Task: estimate the r2SCAN result for interstitial H in amorphous InGaZnO4 (cooled at 270 K/ps) (168-atom sample no. 8, Fermi level at the conduction band minimum, against ½H2) (remark: a learned potential made the glass; not checked against measurements).
Answer: E_form (q = +1, most stable site) -1.14 eV and defect formation energy at the lowest-energy site (q = -1, only the hydride counted for q = -1) 0.85 eV